[r2SCAN] HfNi4Ag intermetallic [F-43m]: reflectivity at 450 nm = 48 %, reflectivity at 550 nm = 60 %, reflectivity at 633 nm = 69 %, reflectivity at 650 nm = 68 %